Simulation summary

hydroxylated α-Al2O3(1-102), with 4.1 terminal OH and 4.1 bridging OH per nm², after replacing 5.8 OH per nm² by Cl, 1.22 nm² cell | r2SCAN+rVV10 (remark: a rebuilt layer, which a real surface needn't reach; from a provisional projection; the starting surface has a lower form) | mean Cl-Al ICOHP (added Cl bonded to 2 Al) -4.42 eV | mean Cl-Al bond order ICOBI (added Cl bonded to 2 Al) 0.52